Simulation summary

Crystal	System	Theory	Remark	Binding energy (positive if bound) relative to a free H atom (charge -1 before and after) [eV]
model 2 of the a-SiO2/a-InGaZnO4 interface with a nearby O vacancy and added H	1.7 Å into the amorphous SiO2 from interface 1	DFT-HSE06	one site in one model; includes a wider rearrangement of the stack; not checked against measurements	4.28